Formula; Symmetry; Case; Functional; Remark; Result
ReB2-type ruthenium diboride; -; -1% uniaxial strain along [0001]; hybrid DFT (HSE06); -; lowest ω_opt(Γ) (< 0 if imaginary) 184.0 1/cm
CsRbHOCl; P1; -; r²SCAN+D3(BJ); -; "lowest ω_opt(Γ) (< 0 if imaginary) 27.55 1/cm; ⟨ε∞⟩ 2.383; direction-averaged n(0) 1.544"
Rb2PdF5; P4/mmm; at 2.5 GPa; HSE12s; -; lowest ω_opt(Γ) (< 0 if imaginary) 64.89 1/cm
HfZr2C3; P3m1; +1.6% biaxial strain in the (0001) plane, other dimensions held; hybrid DFT (HSE06); -; lowest ω_opt(Γ) (< 0 if imaginary) 83.40 1/cm
SnSi3; P-4m2; at 2 GPa; DFT-PBEsol; -; "lowest ω_opt(Γ) (< 0 if imaginary) 81.55 1/cm; mean phonon thermal conductivity κph at a temperature of 300 K 47.59 W m-1 K-1; basal-plane (⊥ c) lattice thermal conductivity at T = 300 K 52.39 W m-1 K-1; lattice thermal conductivity parallel to c (300 K) 37.97 W m-1 K-1; average κL at 300 K (isotopically pure) 53.42 W m-1 K-1"
CoInSi; P2_1/m; +3% biaxial strain in the (010) plane, other dimensions held; DFT-PBEsol; -; lowest ω_opt(Γ) (< 0 if imaginary) 96.18 1/cm
V2Ga; I4/mmm; -; hybrid DFT (HSE06); -; lowest ω_opt(Γ) (< 0 if imaginary) 209.3 1/cm
Ca3Hf2O7; I4/mmm; -; DFT (r2SCAN); -; lowest ω_opt(Γ) (< 0 if imaginary) -143.6 1/cm
GaAl6BN8; P-4m2; -; DFT (r2SCAN); -; "lowest ω_opt(Γ) (< 0 if imaginary) 204.0 1/cm; mean phonon thermal conductivity κph at a temperature of 300 K 64.40 W m-1 K-1; basal-plane (⊥ c) lattice thermal conductivity at T = 300 K 64.99 W m-1 K-1; lattice thermal conductivity parallel to c (300 K) 63.20 W m-1 K-1; average κL at 300 K (isotopically pure) 66.12 W m-1 K-1"
Sr2Pt2GaGe; P4mm; -; DFT-PBEsol; -; lowest ω_opt(Γ) (< 0 if imaginary) 23.68 1/cm
Ga2Al5P4Sb3; R3m; +4.5% biaxial strain in the (11-20) plane, other dimensions held; SevenNet-l3i5 (machine-learned potential); -; lowest ω_opt(Γ) (< 0 if imaginary) 33.55 1/cm
rhombohedral molybdenum(IV) sulfide; -; +1% uniaxial strain along [1-100]; DFT (LDA); -; lowest ω_opt(Γ) (< 0 if imaginary) 293.1 1/cm
RbNaAuBi; Ama2; -; r²SCAN+D4; -; lowest ω_opt(Γ) (< 0 if imaginary) 27.53 1/cm
WMn2Pt; P4/mmm; +0.8% uniaxial strain along [110]; DFT-PBEsol; -; lowest ω_opt(Γ) (< 0 if imaginary) 112.2 1/cm
BaPtSe; P6_3/mmc; -; DFT-PBEsol; -; lowest ω_opt(Γ) (< 0 if imaginary) 49.24 1/cm
FeIr2Cd3; P4/mmm; -; BEEF-vdW; not the ground state; lowest ω_opt(Γ) (< 0 if imaginary) 69.84 1/cm
InTeS; Cmcm; -; PET-OMAD-S (machine-learned potential); -; lowest ω_opt(Γ) (< 0 if imaginary) 41.39 1/cm
ZrPtNiGa; P-6m2; -; PET-OMat-S (machine-learned potential); -; lowest ω_opt(Γ) (< 0 if imaginary) 71.95 1/cm
antiperovskite Sc3InN; Pm-3m; -3.6% uniaxial strain along [110]; hybrid DFT (HSE06); -; lowest ω_opt(Γ) (< 0 if imaginary) 152.5 1/cm
Zr3S2Se4; P-3m1; -; r²SCAN+D3(BJ); -; lowest ω_opt(Γ) (< 0 if imaginary) 21.40 1/cm
SrMg3La2; P4/mmm; -; MACE-MPA-0 (machine-learned potential); -; lowest ω_opt(Γ) (< 0 if imaginary) 60.33 1/cm
YNi4Ga; Cmmm; on the lattice of YNi4Si; PET-OMat-S (machine-learned potential); -; lowest ω_opt(Γ) (< 0 if imaginary) 110.7 1/cm
BaPtPb3; I4mm; -; MACE-MPA-0 (machine-learned potential); -; lowest ω_opt(Γ) (< 0 if imaginary) 31.77 1/cm
In2GaAlO6; P-6m2; -; DFT (r2SCAN); -; "lowest ω_opt(Γ) (< 0 if imaginary) 91.31 1/cm; mean phonon thermal conductivity κph at a temperature of 300 K 23.14 W m-1 K-1; basal-plane (⊥ c) lattice thermal conductivity at T = 300 K 24.69 W m-1 K-1; average κL at 300 K (isotopically pure) 23.23 W m-1 K-1"